DFT results

- Zr2Ti3WC6 (P4/mmm): PET-MAD-S 1.6 (machine-learned potential) compression modulus 239 GPa
- CsInO2 (R-3m): PBEsol+D3 compression modulus 93 GPa
- SrAg2Zn (R-3m): MACE-MPA-0 (machine-learned potential) compression modulus 36 GPa
- MgCdZn3SSe4 (Cm): PBEsol compression modulus 60 GPa
- Sc2NbAlC (P4/mmm): MACE-MPA-0 (machine-learned potential) compression modulus 105 GPa
- Ca2RuGaN (P4/mmm): PET-OMat-S (machine-learned potential) compression modulus 80 GPa
- TiPdAl (P6_3/mmc): PBEsol compression modulus 151 GPa
- CaMgPH (R-3m): SevenNet-l3i5 (machine-learned potential) compression modulus 50 GPa
- MgY2O4 (Imma): PBEsol compression modulus 132 GPa
- Pt2IBr3 (P1): PET-OMat-S (machine-learned potential) compression modulus 4 GPa
- LaCoRh (Imma): PET-OMat-S (machine-learned potential) (remark: not the ground state) compression modulus 105 GPa
- Sn3Si2 (Imm2): PBEsol compression modulus 56 GPa
- CoIn4 (Pm-3m): PET-OMat-S (machine-learned potential) compression modulus 52 GPa
- Cd3MgSTe3 (P3m1): PBEsol compression modulus 43 GPa
- Al4NP3 (P3m1): GFN1-xTB (tight binding) compression modulus 73 GPa
- CsKPbF6 (P312): PBEsol compression modulus 16 GPa